{"compound": "(001) monoclinic ZnMg3Ca surface", "space_group": "P2_1/m", "system": "7.8 Å film", "method": "HSEsol", "remark": "doubtful", "density of states within about 0.2 eV of the Fermi level [states/eV per atom]": 0.418}
{"compound": "Sc3AsS2", "space_group": "P-3m1", "system": "(10-10) surface, 12.9 Å film", "method": "r2SCAN meta-GGA", "density of states within about 0.2 eV of the Fermi level [states/eV per atom]": 0.446}
{"compound": "(110) B2 GaRh surface", "system": "8.5 Å film", "method": "WC", "density of states within about 0.2 eV of the Fermi level [states/eV per atom]": 0.439}
{"compound": "(110) tetragonal InNbZr2 surface", "space_group": "P4/mmm", "system": "7.5 Å film", "method": "HSE06 hybrid DFT", "density of states within about 0.2 eV of the Fermi level [states/eV per atom]": 0.927}